Calculated properties

When Al<sub>La</sub>-Al<sub>La</sub> in hexagonal lanthanum oxide (charge state 0) is calculated with DFT (r2SCAN) (remark: such values missed their lab check), the initial-state O 1s binding-energy shift from the perfect crystal (mean over 2 atoms 1.3 Å from the defect's centre) is 0.57 eV, the initial-state O 1s binding-energy shift from the perfect crystal (mean over 4 atoms 2.7 Å from the defect's centre) is 0.24 eV, the initial-state O 1s binding-energy shift from the perfect crystal (mean over 2 atoms 3.9 Å from the defect's centre, the lower in value of 2 sorts there) is -0.30 eV, the initial-state O 1s binding-energy shift from the perfect crystal (one atom 3.9 Å from the defect's centre, the higher in value of 2 sorts there) is -0.24 eV and the initial-state O 1s binding-energy shift from the perfect crystal (mean over 2 atoms 4.9 Å from the defect's centre) is -0.30 eV.
When indium interstitial near the heterointerface of an amorphous Al<sub>2</sub>O<sub>3</sub> film on amorphous InGaZn<sub>4</sub>O<sub>7</sub> (on the a-InGaZn<sub>4</sub>O<sub>7</sub> side, 0.7 Å from interface 2, bonds to O: 5 at charge +3, 5 at charge +1) is calculated with DFT (r2SCAN) (remark: one site in one model; one charge is only metastable; the glass itself may hold the carrier; includes a wider rearrangement of the stack; the defect moves or rebonds away from this site; the same calculation in HSE06 missed its lab check), the transition level above valence band of amorphous InGaZn4O7 (+2/+1) is -0.41 eV.
When Na<sub>Mg</sub>-V<sub>Mg</sub> in MgO (magnesium oxide) (charge -1, spin 1, about C2v symmetry, nucleus: Mg with 6 O at 2.02 to 2.17 Å, 2.17 Å from the atom with the most spin, mean of 2 alike) is calculated with DD-PBE0 on HSE06 geometries (remark: the isotropic part lacks core polarization), the isotropic ²⁵Mg hyperfine coupling a is 2.07 MHz and the axial ²⁵Mg hyperfine coupling b (A∥ = a + 2b) is -0.54 MHz.
We ran HSE06 on r2SCAN geometries on a Ga atom (bonded to 4 O; 3.21 Å from the defect) at an O vacancy with one H 2.6 Å away (charge -1; as H on metal; the missing O was bonded to 4 Ga; the metals nearest to the vacant site are Ga at 1.5 Å, Ga at 1.8 Å, Ga at 2.3 Å, Ga at 2.3 Å and Ga at 3.3 Å) in amorphous Ga2O3 (remark: such values missed their lab check; a learned potential made the glass; metals trap two of the electrons) and found that its quadrupole coupling C_Q of ⁷¹Ga is -8.6 MHz.
When a surface O atom (bonded to 3 Zr, and to Ta of the adsorbate; 0.9 Å below the adsorbate-free surface's top heavy atom) beside the adsorbed product of the step O-H* + Ta(NtBu)(NEt2)3 → O-Ta(NtBu)(NEt2)2* + HNEt2 on ZrO<sub>2</sub>(-111) (monoclinic, hydroxylated, bridging OH at 4.5 nm⁻²) (coverage 0.75 × 10¹⁴ cm⁻²) is calculated with PBEsol ΔSCF on r2SCAN+rVV10 geometries (remark: its lab check passed, but had no case like this; the product may have lower forms), the core-level O 1s binding energy (from the vacuum level of the adsorbate-free surface, calibrated to one measured line) is 534.77 eV and the core-level O 1s binding-energy shift (relative to the substrate's own line) is -0.06 eV.
When the band of the O-H stretch of weakly hydrogen-bonded OH bonded to Si (the lower in wavenumber of 2 such; one mode per cell) at the reacting site after the step Sn-O-H* + HfCl4 → Sn-O-HfCl3* + HCl (earlier: SnCl4 binds at O-H and loses Cl as HCl, then H2O replaces the grafted group's Cl with OH, releasing HCl (three times)) on α-cristobalite SiO<sub>2</sub>(101) surface with 4.9 single silanol groups per nm² (1.6 nm² supercell) is calculated with rev-vdW-DF2 (remark: the product may have lower forms), the mean length of the stretching bonds is 0.979 Å.
When the reaction 2 Ni(CH2CHCH2)Cp(g) + 31 Al(CH3)2Cl(g) → Ni2Al3(s) + 25/2 AlCp(g) + 31/2 Al(CH3)Cl2(g) + 97/2 H2(g) is calculated with optB88-vdW//rev-vdW-DF2 (remark: this method missed its lab check, putting depositions too far uphill), the electronic reaction energy is 34.15 eV, the reaction free energy with each gas at 1 bar (200 °C) is 7.93 eV, the reaction free energy with each gas at 1 bar (300 °C) is 4.08 eV and the reaction free energy with each gas at 1 bar (400 °C) is 0.15 eV.
We ran ωB97M-V//ωB97X-D3(BJ) on the gas-phase reaction SiCl(NH<sub>2</sub>)<sub>3</sub> + NH<sub>3</sub> → Si(NH<sub>2</sub>)<sub>4</sub> + HCl and found that its Eckart tunneling factor at the highest transition state (100 °C) is 1, its Eckart tunneling factor at the highest transition state (200 °C) is 1, its Eckart tunneling factor at the highest transition state (300 °C) is 1 and its Eckart tunneling factor at the highest transition state (400 °C) is 1.
We ran harmonic transition-state theory on optB88-vdW//rev-vdW-DF2 on Ir(CH<sub>2</sub>CHCH<sub>2</sub>)<sub>3</sub>* → Ir(CH<sub>2</sub>CHCH<sub>2</sub>)<sub>2</sub>(CH<sub>2</sub>CCH<sub>2</sub>)* + H* on Ir(111) precovered with 5.6 CO/nm² (1.61 nm² surface supercell) (remark: the same calculation in rev-vdW-DF2 missed its lab check on clean surfaces' barriers; the barrier may be too low, as DFT didn't follow the whole path; may be too fast, as any rise to the separated fragments isn't counted) and found that its log10 of the forward rate constant in s⁻¹ (200 °C) is 7.5, its log10 of the forward rate constant in s⁻¹ (300 °C) is 8.5 and its log10 of the forward rate constant in s⁻¹ (400 °C) is 9.2.
We ran r2SCAN ΔSCF on r2SCAN+rVV10 geometries on a Cl atom (bonded to Ge of the surface; accepting an H bond from O) of reacted ZrCl4 (split into Cl3HOZr (with OH from the slab, on O) and Cl (on Ge)) on Ge(100)-(2×1), with one OH and one H on each dimer, and every OH on the same side of the row (coverage 0.78 per nm²) (remark: not checked against measurements; other products may be lower) and found that its core-level Cl 2p3/2 binding-energy shift (relative to Cl bonded to Zr in gaseous ZrCl4) is -2.57 eV, its initial-state part of the Cl 2p3/2 shift (relative to Cl bonded to Zr in gaseous ZrCl4) is -0.62 eV and its final-state (screening) part of the Cl 2p3/2 shift (relative to Cl bonded to Zr in gaseous ZrCl4) is -1.95 eV.
When Ti on Si's site near the interface of SiO2 on the polar faces of 4H-SiC (1.3 Å into the amorphous SiO2 from interface 2, the C face, (000-1), of 4H-SiC against SiO2, at a site bonded to 1 C + 3 O) is calculated with HISS (remark: one site in one model; shallow levels aren't counted), the stable charge with the Fermi level at the VBM of 4H-SiC is 0.00 e and the stable charge with the Fermi level at the CBM of 4H-SiC is -1 e.
We ran DFT (r2SCAN) on CoSi (cobalt monosilicide) in P2<sub>1</sub>3 (B20 structure, tension along [100], transverse stresses relaxed) (remark: this method missed its lab check) and found that its ideal tensile strength (first peak of the true stress) is 24.7 GPa and its ratio of the ideal strength to the Young's modulus is 0.075.